harmonic transition-state theory on optB88-vdW//rev-vdW-DF2 run on the reaction Al(CH3)3* → Al(CH3)2* + CH3* on Al-terminated RuAl(100) precovered with 11.2 CO per nm², 1.07 nm² cell (remark: the same calculation in rev-vdW-DF2 missed its lab check on clean surfaces' barriers; it may split as it lands; the surface itself rearranges; the layer rearranges into a higher form than its reference, and a lower one may exist; the path may rise further; only an estimate, as no saddle converged) finished: base-10 logarithm of the forward reaction rate constant in s⁻¹ at 200 °C = -41.4, base-10 logarithm of the forward reaction rate constant in s⁻¹ at 300 °C = -32.8, base-10 logarithm of the forward reaction rate constant in s⁻¹ at 400 °C = -26.7
harmonic transition-state theory on RPBE//rev-vdW-DF2 run on SiI2OCH3* → SiIOCH3* + I* elementary reaction on Si-terminated ZrSi2 ((021) facet, axes c < a < b) finished: base-10 logarithm of the forward reaction rate constant in s⁻¹ at 200 °C = 9.8, base-10 logarithm of the forward reaction rate constant in s⁻¹ at 300 °C = 10.3, base-10 logarithm of the forward reaction rate constant in s⁻¹ at 400 °C = 10.7, log₁₀(k_−1/s⁻¹), reverse step, per site with θ = 1 for each reacting adsorbate, T = 300 °C = 3.1